PET-OMat-S (machine-learned potential) run on MgCoO2 (R-3m) finished: shear modulus (Hill average) = 102.4 GPa, Young's modulus (Hill average) = 248.6 GPa, elastic constant C11 = 289.8 GPa, elastic constant C12 = 78.22 GPa, elastic constant C13 = 66.62 GPa, elastic constant C33 = 301.1 GPa
SevenNet-0 (machine-learned potential) run on Bi1 Cl1 Fe1 (Pmn2_1) (remark: doubtful: it relaxed to a cell whose proportions differ from the given one's by over 8%) finished: shear modulus (Hill average) = 10.80 GPa, Young's modulus (Hill average) = 28.15 GPa, Poisson's ratio (Hill average) = 0.303, longitudinal speed of sound in a polycrystal = 2.350 km/s, transverse speed of sound in a polycrystal = 1.249 km/s, elastic Debye temperature = 144.0 K
PET-MAD-S 1.6 (machine-learned potential) run on sulvanite Cu3NbS4 (P-43m) finished: shear modulus (Hill average) = 26.85 GPa, Young's modulus (Hill average) = 65.88 GPa, elastic constant C11 = 94.34 GPa, elastic constant C12 = 13.15 GPa, elastic constant C44 = 20.24 GPa, Poisson's ratio (Hill average) = 0.227
MACE-MPA-0 (machine-learned potential) run on Cu3Au-type MnPt3 finished: shear modulus (Hill average) = 91.05 GPa, Young's modulus (Hill average) = 242.6 GPa, elastic constant C11 = 328.1 GPa, elastic constant C12 = 197.6 GPa, elastic constant C44 = 113.8 GPa, Poisson's ratio (Hill average) = 0.332
PET-OMat-S (machine-learned potential) run on Ag6 Ge1 Mo1 S8 (Pm) finished: shear modulus (Hill average) = 12.60 GPa, Young's modulus (Hill average) = 34.72 GPa, Poisson's ratio (Hill average) = 0.378, longitudinal speed of sound in a polycrystal = 3.663 km/s, transverse speed of sound in a polycrystal = 1.623 km/s, elastic Debye temperature = 191.0 K
DFT (PBE) run on Au1 Cu3 O1 S1 (R3m) finished: shear modulus (Hill average) = 4.38 GPa, Young's modulus (Hill average) = 12.91 GPa, elastic constant C11 = 91.43 GPa, elastic constant C12 = 79.98 GPa, elastic constant C13 = 82.68 GPa, elastic constant C33 = 87.19 GPa
DFT-LDA run on Mg4 Se1 Te3 (P-43m) finished: shear modulus (Hill average) = 12.78 GPa, Young's modulus (Hill average) = 34.78 GPa, elastic constant C11 = 51.62 GPa, elastic constant C12 = 36.41 GPa, elastic constant C44 = 18.10 GPa
MACE-MPA-0 (machine-learned potential) run on orthorhombic PtSi finished: shear modulus (Hill average) = 66.05 GPa, Young's modulus (Hill average) = 177.9 GPa
PET-OMat-S (machine-learned potential) run on SnSi9 (I-4) finished: shear modulus (Hill average) = 53.59 GPa, Young's modulus (Hill average) = 131.4 GPa, elastic constant C11 = 141.6 GPa, elastic constant C12 = 43.76 GPa, elastic constant C13 = 53.28 GPa, elastic constant C33 = 134.3 GPa
PET-MAD-S 1.6 (machine-learned potential) run on Al1 N1 V1 (P4/nmm) finished: shear modulus (Hill average) = 59.69 GPa, Young's modulus (Hill average) = 160.3 GPa, elastic constant C11 = 329.8 GPa, elastic constant C12 = 164.0 GPa, elastic constant C13 = 99.97 GPa, elastic constant C33 = 207.9 GPa
rigid-ion Morse (force field) run on inverse spinel Mg2SnO4 (Imma) finished: shear modulus (Hill average) = 63.04 GPa, Young's modulus (Hill average) = 164.6 GPa, Poisson's ratio (Hill average) = 0.306, longitudinal speed of sound in a polycrystal = 6.909 km/s, transverse speed of sound in a polycrystal = 3.655 km/s, elastic Debye temperature = 536.9 K [measured: Mg2SnO4 (spinel, Fd-3m): longitudinal speed of sound 6.83 km/s (polycrystal), transverse speed of sound 3.91 km/s (polycrystal)]
DFT (PBE) run on Al4 As2 P1 Sb1 (P3m1) finished: shear modulus (Hill average) = 36.49 GPa, Young's modulus (Hill average) = 92.00 GPa, elastic constant C11 = 117.1 GPa, elastic constant C12 = 41.74 GPa, elastic constant C13 = 30.63 GPa